Computed values

The reaction C4H10O3P* + H2O → BuPO3H2 + OH* at a full inhibitor layer of butylphosphonic acid (bound by BuPO3H2 + OH* → PC4H10O3* + H2O; 3.4 per nm²) on amorphous TiO2 film surface with an areal OH density of 4.1/nm² (1.46 nm² cell) was studied in r²SCAN+rVV10 (remark: an unconfirmed saddle; one patch of a glass that a learned potential made; the saddle covers only an earlier part of the step; the saddle covers only part of the step; the top comes before the co-reactant splits), where its QTAIM charge of the reacting Ti atom at the transition state equals 2.34 e and its QTAIM charge of the reacting H atom at the transition state equals 0.57 e.

The reaction InMe3 → C3H8In* + H* (by C-H scission, with the H going to the surface's N; InMe3 = trimethylindium) on clean (100)-oriented TiN surface (1.16 nm² cell) was studied in r²SCAN+rVV10, where its QTAIM charge of the reacting Ti atom at the transition state equals 1.89 e, its QTAIM charge of the reacting N atom at the transition state equals -1.74 e, its QTAIM charge of the reacting C atom at the transition state equals -0.80 e and its QTAIM charge of the reacting H atom at the transition state equals 0.36 e.